First-principles data

TeBr3 (space group Cm) (under an applied pressure of 0.5 GPa) was studied in PET-OMat-S+D3(BJ) (machine-learned potential), where its lowest zone-center optical phonon frequency (negative if imaginary) equals 30.71 1/cm.